* monoclinic hafnium(IV) oxide [P2₁/c], W–Sn complex (W_Hf–Sn_Hf), charge -2, spin 1, about C1 symmetry, nucleus: O with 3 Hf at 2.08 to 2.35 Å and 1 W at 2.21 Å, 2.21 Å from the atom with the most spin: DD-PBE0 on HSE06 geometries ¹⁷O A_iso -0.53 MHz, electron–nuclear dipolar coupling constant T for ¹⁷O (A∥ = A_iso + 2T) -2.26 MHz, electric quadrupole interaction constant eQV_zz/h of O-17 -1.84 MHz, local spin population from Voronoi analysis 0.046 electrons